First-principles data

- Hf2Ga3 (P4/m, No. 83): r2SCAN ratio of absorption cross-section to particle volume for a small sphere suspended in water at wavelengths of 400 to 700 nm 11 μm²/μm³, ratio of absorption cross-section to particle volume for a small sphere suspended in water at wavelengths of 700 to 1350 nm 5.2 μm²/μm³
- Ni3RuSi2 (Pmc21): r2SCAN ratio of absorption cross-section to particle volume for a small sphere suspended in water at wavelengths of 400 to 700 nm 14 μm²/μm³, ratio of absorption cross-section to particle volume for a small sphere suspended in water at wavelengths of 700 to 1350 nm 4.8 μm²/μm³